Calculated properties

According to r2SCAN+rVV10//rev-vdW-DF2, the reaction Ru(C2H5)Cp(CO)2* + H* → Ru(C2H5)(CO)2* + CpH* on Ru(0001) precovered with 10.1 H per nm² (in-plane cell area 1.59 nm²) (remark: the same calculation in rev-vdW-DF2 missed its lab check on clean surfaces' barriers; the layer rearranges into a higher form than its reference, and a lower one may exist; the search may have missed a lower arrangement of the layer; a lower path, on which other bonds change too, may exist; only an estimate, as no saddle converged; the clean surface's cell may differ in width; the clean surface's value is doubtful) has a transition-state destabilisation relative to the clean surface, both energies referenced to the gas (positive = less stable) of 1.78 eV.